Calculated properties

amorphous SiO₂ surface at a coverage of 4.1 OH per nm², O atom (in C12H28HfO4; bonded to C and Hf; O-C 1.41 Å, O-Hf 1.93 Å; one of 2 alike) of reacted Hf(OiPr)4 (split into C9H21HfO3 (on O) and C3H7O (on Si)), adsorbed at an areal density of 0.34/nm²; r2SCAN ΔSCF on r2SCAN+rVV10 geometries (remark: its lab check passed, but had no case like this; one small patch, and a learned potential made the glass; the surface is metastable, as it has a lower form; other products may be lower); E_B(O 1s) (adsorbate-free surface E_vac = 0, calibrated to one experimental line): 536.25 eV; O 1s relative binding energy (substrate line set to zero): -1.96 eV; O 1s BE shift from the substrate line (initial-state part only): -1.38 eV; O 1s core-level shift from the substrate line (final-state part only): -0.58 eV
OH-terminated m-HfO₂(001) (7.6 bridging OH nm⁻²), surface O atom (bonded to H and 2 Hf; accepting an H bond from O; 0.2 Å below the adsorbate-free surface's top heavy atom) beside reacted HF (split into F (on Hf) and H (on O)), adsorbed at an areal density of 0.95/nm²; HSE06 ΔSCF on r2SCAN+rVV10 geometries (remark: its lab check passed, but had no case like this; other products may be lower); E_B(O 1s) (adsorbate-free surface E_vac = 0, calibrated to one experimental line): 537.23 eV; O 1s relative binding energy (substrate line set to zero): 1.91 eV